First-principles data

According to r2SCAN-D4//ωB97X-D3(BJ), gaseous ZnH(NMe2) (name: (dimethylamido)hydridozinc) (remark: not checked against measurements) has a vertical ionization energy of 7.55 eV and an adiabatic ionization energy of 7.39 eV.

At the r2SCAN-D4//ωB97X-D3(BJ) level, gaseous CuMe (name: methylcopper) (remark: not checked against measurements) shows a vertical ionization energy of 8.75 eV, an adiabatic ionization energy of 8.63 eV, a vertical electron affinity of 0.50 eV, an electron affinity E(optimized neutral) − E(optimized anion) of 0.52 eV and an E(neutral) − E(anion) at the anion's equilibrium geometry of 0.57 eV.

At the ωB97M-V//ωB97X-D3(BJ) level, gaseous FeI(CO) (name: carbonyliodoiron) (remark: not checked against measurements) shows a vertical ionization energy of 8.44 eV and an adiabatic ionization energy of 8.02 eV.

At the ωB97M-V//ωB97X-D3(BJ) level, gaseous MoO2Cl(NMe2) (name: chloro(dimethylamido)dioxomolybdenum) (remark: not checked against measurements) shows a vertical ionization energy of 9.64 eV, an adiabatic ionization energy of 9.08 eV, a vertical electron affinity of 0.81 eV, an electron affinity E(optimized neutral) − E(optimized anion) of 1.80 eV and an E(neutral) − E(anion) at the anion's equilibrium geometry of 2.78 eV.

According to CCSD(T)//ωB97X-D3(BJ), gaseous Co(SiCl3) (name: (trichlorosilyl)cobalt) (remark: not checked against measurements) has a vertical ionization energy of 8.48 eV and a vertical electron affinity of 1.47 eV.

According to B2GP-PLYP-D3(BJ)//ωB97X-D3(BJ), gaseous GaMe3(NH3) (name: amminetrimethylgallium) (remark: not checked against measurements) has a vertical ionization energy of 8.77 eV and an adiabatic ionization energy of 7.75 eV.

According to r2SCAN-D4//ωB97X-D3(BJ), gaseous SF3 (name: sulfur trifluoride) (remark: not checked against measurements) has a vertical ionization energy of 11.08 eV, a vertical electron affinity of 1.80 eV and an E(neutral) − E(anion) at the anion's equilibrium geometry of 3.04 eV.

According to CCSD(T)//ωB97X-D3(BJ), gaseous SiF3(NH2) (name: aminotrifluorosilane) (remark: not checked against measurements) has a vertical ionization energy of 11.51 eV and an adiabatic ionization energy of 10.68 eV.

According to ωB97M-V//ωB97X-D3(BJ), gaseous WSF4 (name: tetrafluorosulfidotungsten) (remark: not checked against measurements) has a vertical ionization energy of 11.67 eV, an adiabatic ionization energy of 11.03 eV, a vertical electron affinity of 2.02 eV, an electron affinity E(optimized neutral) − E(optimized anion) of 2.46 eV and an E(neutral) − E(anion) at the anion's equilibrium geometry of 3.00 eV.

According to CCSD(T)//ωB97X-D3(BJ), gaseous MoO2Cl (name: chlorodioxomolybdenum) (remark: not checked against measurements) has a vertical ionization energy of 9.50 eV, an adiabatic ionization energy of 9.29 eV and a vertical electron affinity of 2.14 eV.

At the PBE0-D3(BJ)//ωB97X-D3(BJ) level, gaseous W(NtBu)2(NMe2)2 (name: bis(tert-butylimido)bis(dimethylamido)tungsten (BTBMW)) (remark: not checked against measurements) shows a vertical ionization energy of 6.89 eV, an adiabatic ionization energy of 6.89 eV, an electron affinity E(optimized neutral) − E(optimized anion) of 0.01 eV and an E(neutral) − E(anion) at the anion's equilibrium geometry of 1.06 eV.

According to B2GP-PLYP-D3(BJ)//ωB97X-D3(BJ), gaseous ZnMe(tBu) (name: (tert-butyl)(methyl)zinc) has a vertical ionization energy of 8.32 eV.